First-principles data

Compound  Space group  Method  Result  observed
SnGeO$_{3}$  R$\bar{3}$  r2SCAN+rVV10  crystallographic density D$_{x}$ 5.44 g/cm³; cohesion energy 4.94 eV/atom  -
Sn$_{2}$(SO$_{4}$)F$_{2}$  C2/c  r2SCAN+rVV10  crystallographic density D$_{x}$ 4.60 g/cm³; energy above the lowest-energy combination of other phases 126 meV atom⁻¹; cohesion energy 4.37 eV/atom  -
Cs$_{2}$Ta$_{3}$TcO$_{12}$  R3m  BEEF-vdW  ΔE$_{f}$ -2.41 eV/atom  -
Hf$_{2}$HgB$_{2}$Te  P$\bar{3}$m1  r2SCAN+rVV10  flat-surface solar absorptance 43 %; plasmonic figure of merit −ε′/ε″ at 1064 nm 0.35; optical reflectance for 1064 nm light 64 %; luminous transmittance in daylight (10 nm film) 27 %; polarization-dependent reflectance difference (1064 nm) 31 points  -
CaCuGa$_{3}$  I4mm  DFT (r2SCAN)  width of the spectral range with hyperbolic behavior 0.00 eV; chroma 4; lightness index L* 81; a* (+ red, − green) -1; b* color value (+ yellow, − blue) 3; smallest eigenvalue of the plasma frequency tensor 6.32 eV  -
HgCd$_{2}$Br$_{6}$  C2/m  r2SCAN+rVV10 with independent particles and HSE06's gap, at long wavelengths  IPA birefringence Δn(0) in the static limit 0.034; static refractive index in the independent-particle approximation 2.06  -
Cu$_{2}$MgTe$_{2}$  P$\bar{3}$m1  r2SCAN+rVV10  volume 21.5 Å3/atom  -
TeO$_{2}$ (tellurium(IV) oxide)  P4$_{1}$2$_{1}$2  r2SCAN+rVV10  crystallographic density D$_{x}$ 5.24 g/cm³; energy above the lowest-energy combination of other phases 19 meV atom⁻¹; cohesion energy 3.84 eV/atom  density = 5.99 g/cm³ (paratellurite, 298 K), cohesive energy = 3.57 eV per atom (heats of formation)
GaTeCl  Pnnm  DFT (r2SCAN)  effective hole mass m$_{h}$* along the direction of largest mass 4.385 m₀; splitting between the top two valence bands at the VBM 0.11 eV; heavier-carrier mean m* 0.49 m₀; heavier-to-lighter carrier mean effective mass ratio 1.04  -
K$_{3}$PS$_{4}$ (potassium tetrathiophosphate)  Pnma  r2SCAN+rVV10  crystallographic density D$_{x}$ 2.18 g/cm³; cohesion energy 3.52 eV/atom  -
LuCuS$_{2}$  Pnma  DD-r2SCANH with spin-orbit coupling  energy by which the lowest direct gap exceeds the band gap with the DD-r2SCANH functional 0.08 eV  -
CaSn$_{2}$O$_{5}$  Cmcm  DFT (r2SCAN)  electron density-of-states effective mass 0.30 m₀; minimum directional electron effective mass 0.28 m₀; maximum directional electron effective mass 0.36 m₀; energy of the next band above the CBM at the same k-point, relative to the CBM 2.17 eV; m*$_{DOS}$,h 8.62 m₀; minimum eigenvalue of the hole effective-mass tensor 1.60 m₀  -